Computed values

Task: estimate the r²SCAN+rVV10 result for BaS3 (barium trisulfide) in P-421m.
Answer: G 26.3 GPa, elastic modulus (E) 65.3 GPa, Poisson's ratio ν 0.24, volumetric mass density 3.95 g cm⁻³, K 41.9 GPa and universal anisotropy index (5G_V/GR + KV/KR − 6) 0.48
As measured, it has a density of 3.94 g/cm³ (single crystal, X-ray density, X-ray diffraction).

Q: What does r2SCAN meta-GGA give for Sc2Y2Si2O in I4/mmm?
A: The G is 66.5 GPa, the elastic modulus (E) is 163 GPa, the Poisson's ratio ν is 0.23, the volumetric mass density is 4.12 g cm⁻³, the K is 98.6 GPa and the universal anisotropy index (5G_V/GR + KV/KR − 6) is 0.19.

Q: What does r2SCAN meta-GGA give for Be2K2Si3O9 in P21/c?
A: The G is 50.0 GPa, the elastic modulus (E) is 124 GPa, the Poisson's ratio ν is 0.24, the volumetric mass density is 2.63 g cm⁻³, the K is 78.1 GPa and the universal anisotropy index (5G_V/GR + KV/KR − 6) is 0.30.

Task: estimate the r²SCAN+rVV10 result for C16H12Cl2HgN4O2 in P-1.
Answer: G 5.3 GPa, elastic modulus (E) 14.0 GPa, Poisson's ratio ν 0.33, volumetric mass density 2.36 g cm⁻³, K 12.2 GPa and universal anisotropy index (5G_V/GR + KV/KR − 6) 7.1

Task: estimate the r2SCAN meta-GGA result for InAu4Y2Ca in R-3m.
Answer: G 26.7 GPa, elastic modulus (E) 72.5 GPa, Poisson's ratio ν 0.36, volumetric mass density 10.6 g cm⁻³, K 85.3 GPa and universal anisotropy index (5G_V/GR + KV/KR − 6) 0.14

Task: estimate the r2SCAN meta-GGA result for Zr3Y in P63/mmc.
Answer: G 41.0 GPa, elastic modulus (E) 105 GPa, Poisson's ratio ν 0.27, volumetric mass density 5.94 g cm⁻³, K 76.8 GPa and universal anisotropy index (5G_V/GR + KV/KR − 6) 0.07

Q: What does r²SCAN+rVV10 give for ZrSeS in P21/m?
A: The G is 23.8 GPa, the elastic modulus (E) is 58.1 GPa, the Poisson's ratio ν is 0.22, the volumetric mass density is 4.59 g cm⁻³, the K is 27.2 GPa and the universal anisotropy index (5G_V/GR + KV/KR − 6) is 4.5.

Task: estimate the r2SCAN meta-GGA result for Bi2Zr6As in P-62m.
Answer: G 48.1 GPa, elastic modulus (E) 126 GPa, Poisson's ratio ν 0.31, volumetric mass density 8.51 g cm⁻³, K 112 GPa and universal anisotropy index (5G_V/GR + KV/KR − 6) 0.24

Q: What does r2SCAN meta-GGA give for NaTlS2 in R-3m?
A: The G is 20.3 GPa, the elastic modulus (E) is 53.2 GPa, the Poisson's ratio ν is 0.31, the volumetric mass density is 5.44 g cm⁻³, the K is 45.0 GPa and the universal anisotropy index (5G_V/GR + KV/KR − 6) is 0.44.

Q: What does r2SCAN meta-GGA give for ordered Zr0.5Ti0.5Co2 in F-43m?
A: The G is 75.5 GPa, the elastic modulus (E) is 197 GPa, the Poisson's ratio ν is 0.31, the volumetric mass density is 7.83 g cm⁻³, the K is 170 GPa and the universal anisotropy index (5G_V/GR + KV/KR − 6) is 0.27.

Task: estimate the r2SCAN meta-GGA result for ScPtAl5 in P4/mmm.
Answer: G 67.2 GPa, elastic modulus (E) 168 GPa, Poisson's ratio ν 0.25, volumetric mass density 5.18 g cm⁻³, K 110 GPa and universal anisotropy index (5G_V/GR + KV/KR − 6) 0.25

Task: estimate the r²SCAN+U result for SnFeCo2O6 in R3.
Answer: G 89.6 GPa, elastic modulus (E) 234 GPa, Poisson's ratio ν 0.30, volumetric mass density 6.25 g cm⁻³, K 198 GPa and universal anisotropy index (5G_V/GR + KV/KR − 6) 0.04

Task: estimate the r2SCAN meta-GGA result for ZrSc2MnS6 in R3.
Answer: G 35.5 GPa, elastic modulus (E) 93.2 GPa, Poisson's ratio ν 0.31, volumetric mass density 3.39 g cm⁻³, K 82.9 GPa and universal anisotropy index (5G_V/GR + KV/KR − 6) 0.06

Q: What does r2SCAN meta-GGA give for Al9Co2La in P6/mmm?
A: The G is 59.7 GPa, the elastic modulus (E) is 149 GPa, the Poisson's ratio ν is 0.25, the volumetric mass density is 4.06 g cm⁻³, the K is 100 GPa and the universal anisotropy index (5G_V/GR + KV/KR − 6) is 0.34.

Q: What does r2SCAN meta-GGA give for InPt2Ba in R-3m?
A: The G is 26.5 GPa, the elastic modulus (E) is 69.9 GPa, the Poisson's ratio ν is 0.32, the volumetric mass density is 10.3 g cm⁻³, the K is 61.3 GPa and the universal anisotropy index (5G_V/GR + KV/KR − 6) is 0.93.

Q: What does r2SCAN meta-GGA give for YPd2Zn9 in I41/amd?
A: The G is 29.1 GPa, the elastic modulus (E) is 80.3 GPa, the Poisson's ratio ν is 0.38, the volumetric mass density is 7.96 g cm⁻³, the K is 109 GPa and the universal anisotropy index (5G_V/GR + KV/KR − 6) is 1.8.